Experimentally, SiO2 (alpha quartz, P3121) has a formation enthalpy of -910.94 kJ/mol. r2SCAN+rVV10 predicts that SiO2 (silica) (space group C2221) (remark: doubtful: it includes the strain energy of another functional's geometry) has a ΔEf of -3.1 eV per atom. rVV10 predicts that Rb3VSe4 (space group I-43m) has a ΔEf of -1.0 eV per atom. SCAN+rVV10 predicts that Ge2PN3 (space group P21) (remark: doubtful: it includes the strain energy of another functional's geometry) has a ΔEf of 0.3 eV per atom. r2SCAN predicts that Al7P2Bi3Sb2 (space group R3m) has a ΔEf of -0.2 eV per atom. r2SCAN predicts that BaCu2Ga (space group R-3m) has a ΔEf of -0.3 eV per atom. PBEsol+SOC gives LaYAuZn (space group F-43m) a ΔEf of -0.5 eV per atom. AM05 predicts that Pt4Rh6LiAu (space group I4/mmm) (remark: doubtful: it includes the strain energy of another functional's geometry) has a ΔEf of 0.0 eV per atom. PET-OMat-S (machine-learned potential) predicts that TlPbI3 (thallium lead iodide) (space group I4/mcm) has a ΔEf of -0.7 eV per atom.